Calculated properties

orthorhombic intermetallic Ho2Os2Al [Immm, No. 71] by r²SCAN => density 12.16 g/cm3, energy above the convex hull of competing phases 29 meV per atom, DOS(EF) 0.71 per eV per atom
monoclinic Cd2As2O7 [C2/c, No. 15] by r²SCAN => density 5.36 g/cm3, energy above the convex hull of competing phases -2 meV per atom, energy of cohesion 3.95 eV/atom
tetragonal intermetallic TiRh2Cu [P4/mmm, No. 123] by r²SCAN => density 9.80 g/cm3, energy above the convex hull of competing phases 10 meV per atom, energy of cohesion 5.44 eV/atom, DOS(EF) 0.96 per eV per atom
TaGe2 [Pnma] by r²SCAN => density 10.73 g/cm3, energy above the convex hull of competing phases 72 meV per atom, energy of cohesion 5.36 eV/atom, DOS(EF) 0.40 per eV per atom; vs measured: TaGe2 (CrSi2 type, P6222): density 11.28 g/cm³ (pycnometric)
ZnMn3O7·3H2O [R-3] by r2SCAN+U+rVV10 => density 3.94 g/cm3, energy above the convex hull of competing phases -2 meV per atom; vs measured: density 4 g/cm³ (chalcophanite)
tetragonal intermetallic FeIn3 [P42/mnm, No. 136] by r2SCAN+rVV10 => density 7.76 g/cm3, energy of cohesion 3.16 eV/atom, DOS(EF) 0.22 per eV per atom
Y3Ni6Cu2 [Im-3m] by r²SCAN => density 7.37 g/cm3, energy above the convex hull of competing phases 13 meV per atom, energy of cohesion 4.69 eV/atom, DOS(EF) 0.27 per eV per atom
orthorhombic WNiB2 (tungsten nickel boride) [Pnma, No. 62] by r²SCAN => density 12.07 g/cm3, energy above the convex hull of competing phases 32 meV per atom, energy of cohesion 6.59 eV/atom, DOS(EF) 0.22 per eV per atom
rhombohedral ScZr30Sn18Si5 (scandium zirconium tin silicide) [R-3m, No. 166] by r²SCAN => density 7.25 g/cm3, energy above the convex hull of competing phases 33 meV per atom, energy of cohesion 5.47 eV/atom, DOS(EF) 0.60 per eV per atom
cubic PdAsS [P213, No. 198] by r²SCAN => density 6.58 g/cm3, energy above the convex hull of competing phases -52 meV per atom, energy of cohesion 3.71 eV/atom, DOS(EF) 0.48 per eV per atom
triclinic FeCdMg14Si8O32 [P-1, No. 2] by r2SCAN+U => density 3.51 g/cm3, energy above the convex hull of competing phases 10 meV per atom
orthorhombic Y6SbSe4 [Cmcm, No. 63] by r2SCAN+rVV10 => density 5.81 g/cm3, energy above the convex hull of competing phases 3 meV per atom, energy of cohesion 5.36 eV/atom, DOS(EF) 0.53 per eV per atom
trigonal HfNbAlC (hafnium niobium aluminum carbide) [P-3m1, No. 164] by r²SCAN => density 8.30 g/cm3, energy above the convex hull of competing phases 72 meV per atom, energy of cohesion 6.67 eV/atom, DOS(EF) 0.32 per eV per atom
triclinic SnCdAg2Se3S [P1, No. 1] by r2SCAN+rVV10 => density 5.65 g/cm3, energy above the convex hull of competing phases 10 meV per atom, energy of cohesion 3.19 eV/atom
hexagonal V3N2 (vanadium nitride) [P63/mmc, No. 194] by r²SCAN => density 6.23 g/cm3, energy above the convex hull of competing phases 143 meV per atom, energy of cohesion 5.77 eV/atom, DOS(EF) 0.72 per eV per atom
orthorhombic intermetallic Ru3Rh [Pmmn, No. 59] by r²SCAN => density 12.45 g/cm3, energy above the convex hull of competing phases 7 meV per atom, energy of cohesion 6.08 eV/atom, DOS(EF) 0.88 per eV per atom
TiVO4 [P2/c] by r2SCAN+U => density 4.49 g/cm3
Sr3Pd4In4 [Immm] by r²SCAN => density 7.24 g/cm3, energy above the convex hull of competing phases 12 meV per atom, energy of cohesion 3.55 eV/atom, DOS(EF) 0.42 per eV per atom
orthorhombic TiW3B4 (titanium tungsten boride) [Pmm2, No. 25] by r²SCAN => density 12.97 g/cm3, energy above the convex hull of competing phases 11 meV per atom, energy of cohesion 7.26 eV/atom, DOS(EF) 0.34 per eV per atom
orthorhombic intermetallic Ti5Co2Zn4 [Pbam, No. 55] by r²SCAN => density 6.47 g/cm3, energy above the convex hull of competing phases 15 meV per atom, energy of cohesion 3.83 eV/atom, DOS(EF) 0.50 per eV per atom
monoclinic K2Pd3P2 (potassium palladium phosphide) [P21/c, No. 14] by r²SCAN => density 4.91 g/cm3, energy above the convex hull of competing phases 9 meV per atom, energy of cohesion 3.50 eV/atom, DOS(EF) 0.31 per eV per atom
orthorhombic intermetallic Mg2Zn [Cmcm, No. 63] by r²SCAN => density 3.31 g/cm3, energy above the convex hull of competing phases 48 meV per atom, energy of cohesion 1.67 eV/atom, DOS(EF) 0.30 per eV per atom
tetragonal CaRh2Ge2 (calcium rhodium germanide) [I4/mmm, No. 139] by r²SCAN => density 7.27 g/cm3, energy above the convex hull of competing phases -108 meV per atom, energy of cohesion 5.01 eV/atom, DOS(EF) 0.28 per eV per atom
tetragonal Pd5SnP (palladium tin phosphide) [P4/mmm, No. 123] by r²SCAN => density 10.37 g/cm3, energy above the convex hull of competing phases -34 meV per atom, energy of cohesion 4.43 eV/atom, DOS(EF) 0.43 per eV per atom